{"formula": "TiNbAu", "sg": "P-3m1", "xc": "vdW-DF-cx", "formation energy [eV/atom]": -0.27}